Computed values

| Formula | Space group | Case | Method | Remark | Result |
|---|---|---|---|---|---|
| HfSiO4 | I41/amd | Ge on Hf's site, charge +1, spin 1/2, about C1 symmetry, nucleus: Si with 4 O at 1.57 to 1.67 Å, 1.67 Å from the atom with the most spin | DD-PBE0 on HSE06 geometries | - | net spin on the atom (in its Voronoi cell) -0.013 electrons |
| 2H-AlN | - | Se$_\text{N}$ defect, charge 0, spin 1/2, about Cs symmetry, nucleus: Al with 3 N at 1.88 to 1.89 Å, 1 Se at 2.36 Å and 2 Al at 2.62 to 2.64 Å, with the most spin | PBEsol on HSE06 geometries | - | net spin on the atom (in its Voronoi cell) 0.235 electrons |
| HfZrO$_4$ | Pc, #7 | H$_\text{i}$-Ti$_\text{Hf}$, polar orthorhombic phase, Hf and Zr in alternate (001) planes, charge 0, spin 1/2, about C1 symmetry, nucleus: Hf with 7 O at 2.02 to 2.26 Å, 3.99 Å from the atom with the most spin | r2SCAN on HSE06 geometries | - | net spin on the atom (in its Voronoi cell) 0.001 electrons |
| wurtzite GaN | P6$_3$mc, #186 | Zn$_\text{Ga}$-Sc$_\text{Ga}$, charge 0, spin 1/2, about Cs symmetry, nucleus: Ga with 4 N at 1.94 to 1.95 Å, 4.43 Å from the atom with the most spin, mean of 2 alike | HSE06 | - | net spin on the atom (in its Voronoi cell) 0.000 electrons; net s spin on the atom (in its PAW sphere) -0.001 electrons; net d spin on the atom (in its PAW sphere) 0.001 electrons |
| zinc-blende SiGe | F-43m | P on Ge's site next to P on Si's site, an ordered alloy, charge +1, spin 1/2, about C3v symmetry, nucleus: Si with 1 P at 2.30 Å and 3 Ge at 2.40 to 2.42 Å, 4.03 Å from the atom with the most spin, mean of 3 alike | PBEsol on HSE06 geometries | - | net spin on the atom (in its Voronoi cell) 0.022 electrons |
| 4H-SiC | - | O$_\text{i}$-Si$_\text{C}$, 4H polytype, charge +1, spin 1/2, on the quasi-cubic site of C, about C1 symmetry, nucleus: Si with 1 O at 1.63 Å and 3 Si at 2.12 to 2.28 Å, part of the defect and with the most spin | PBEsol on HSE06 geometries | this charge is never the stable one | net spin on the atom (in its Voronoi cell) 0.295 electrons |
| monoclinic ZrO$_2$ | P2$_1$/c, #14 | La$_\text{Zr}$-Al$_\text{Zr}$, charge -1, spin 1/2, about C1 symmetry, nucleus: La with 7 O at 2.24 to 2.52 Å, part of the defect, 2.5 Å from the atom with the most spin | HSE06 | this charge is never the stable one | net spin on the atom (in its Voronoi cell) 0.013 electrons; net s spin on the atom (in its PAW sphere) 0.002 electrons; net p spin on the atom (in its PAW sphere) 0.007 electrons; net d spin on the atom (in its PAW sphere) 0.002 electrons; net f spin on the atom (in its PAW sphere) 0.002 electrons |
| cubic diamond (C) | - | C$_\text{i}$-Ge$_\text{C}$, charge +1, spin 1/2, about C1 symmetry, nucleus: C with 3 C at 1.39 to 1.50 Å and 1 Ge at 1.82 Å, 2.13 Å from the atom with the most spin | r2SCAN on HSE06 geometries | - | net spin on the atom (in its Voronoi cell) 0.065 electrons |
| tetragonal SrTiO3 | I4/mcm | Os on Ti's site, charge +3, spin 1/2, about C1 symmetry, nucleus: Os with 6 O at 1.82 to 1.89 Å, part of the defect and with the most spin | HSE06 | some of the distortion may be the host's own | net spin on the atom (in its Voronoi cell) 0.595 electrons; net s spin on the atom (in its PAW sphere) 0.031 electrons; net p spin on the atom (in its PAW sphere) 0.005 electrons; net d spin on the atom (in its PAW sphere) 0.613 electrons; net f spin on the atom (in its PAW sphere) -0.010 electrons |
| α-Ge | - | Cd$_\text{Ge}$ defect, at the measured lattice, charge 0, spin 1, about C3v symmetry, nucleus: Cd with 4 Ge at 2.51 to 2.57 Å, part of the defect, 2.57 Å from the atom with the most spin | r2SCAN on HSE06 geometries | probably depends on the cell's size; sensitive to the k-mesh | net spin on the atom (in its Voronoi cell) 0.141 electrons |
| hexagonal La2O3 | P-3m1 | Y on La's site, charge +1, spin 1/2, about C1 symmetry, nucleus: Y with 7 O at 2.19 to 2.92 Å, part of the defect, 2.92 Å from the atom with the most spin | HSE06 | - | net spin on the atom (in its Voronoi cell) -0.004 electrons; net s spin on the atom (in its PAW sphere) -0.001 electrons; net p spin on the atom (in its PAW sphere) -0.002 electrons; net d spin on the atom (in its PAW sphere) -0.004 electrons; net f spin on the atom (in its PAW sphere) 0.001 electrons |
| diamond cubic Si | Fd-3m | C on Si's site next to Te on Si's site, charge +1, spin 1/2, about C3v symmetry, nucleus: Si with 1 C at 1.92 Å and 3 Si at 2.36 to 2.41 Å, 1.92 Å from the atom with the most spin, mean of 3 alike | DD-PBE0 on HSE06 geometries | sensitive to the k-mesh | net spin on the atom (in its Voronoi cell) 0.007 electrons |